Calculated properties

Compound	Symmetry	Case	Theory	Result
MgNbPd6	P4/mmm	neutral Mg-on-Nb antisite, 32-atom cell	r²SCAN+SOC	density of states within about 0.4 eV of the Fermi energy 0.655 states/eV per atom
TiTaMo<sub>2</sub>	P4/mmm	-	r²SCAN+SOC	density of states within about 0.4 eV of the Fermi energy 1.177 states/eV per atom
Sc<sub>5</sub>Si<sub>3</sub>	P6<sub>3</sub>/mcm	Ta incorporated on the Sc sublattice (8-fold site), 1 in every 30 substituted	r²SCAN	energy of substitution 0.76 eV
Zr2CoSi	Pmc21	neutral Zr vacancy (next to 4 Co and 3 Si), 32-atom cell	HSE06	density of states within about 0.4 eV of the Fermi energy 0.582 states/eV per atom